clean (110) facet of NiAl, ordered monolayer of the phosphonic acid C11H25O4P (R-PO(OH)2 → RPO3H* + ½ H2, R = 11-hydroxyundecyl)
functional: r2SCAN+rVV10 on rev-vdW-DF2 geometries
remark: this kind of calculation missed its lab check
packing density with the lowest energy per molecule (out of 3.46 and 4.33): 4.33 molecules/nm²

CoSi2(111) without adsorbates, its outer trilayer consisting of one Co plane between two Si planes, N atom (bonded to N and C, and to Si of the surface) of intact adsorbed benzotriazole, adsorbate coverage of 0.91 per nm²
functional: r2SCAN on r2SCAN+rVV10 geometries
Bader charge of N (ground state): -0.97 e
Bader charge of N (with the core hole, counting its charge): -1.00 e
adsorbate's gain of Bader electrons with the core hole (which overstates the charge transfer): 0.87